DFT results

Calculations on substitutionally Mo-doped Zn₂SnO₄ (P₄₁₂₂) (6.25% of Zn sites, 1.5×10²¹ cm⁻³) (periodic array of neutral dopants, site beside 6 O, at the undoped r2SCAN lattice, no spin-orbit coupling) with LAK on r2SCAN geometries (remark: not checked against measurements) yield a calculated centroid of the majority-spin Mo d-derived in-gap level, measured from the valence band maximum of 1.77 eV, a calculated majority-spin in-gap Mo d level, bottom relative to E_VBM of 1.58 eV, a calculated top of the majority-spin Mo d level in the gap above the valence band edge of 1.91 eV, an occupancy of the majority-spin in-gap Mo d level of 100 % and a Mo character of the majority spin in-gap Mo d level of 78 %.

Calculations on cubic SrTiO3 (Pm-3m) with Mo on 12.5% of the Ti sites (2.1×10²¹ cm⁻³) (periodic array of neutral dopants, at the undoped r2SCAN lattice, no spin-orbit coupling) with TASK on r2SCAN geometries (remark: not checked against measurements; its carriers are neither clearly free nor bound) yield a calculated centroid of the majority-spin Mo d-derived in-gap level, measured from the valence band maximum of 2.48 eV, a calculated majority-spin in-gap Mo d level, bottom relative to E_VBM of 2.02 eV, a calculated top of the majority-spin Mo d level in the gap above the valence band edge of 2.73 eV, an occupancy of the majority-spin in-gap Mo d level of 63 % and a Mo character of the majority spin in-gap Mo d level of 61 %.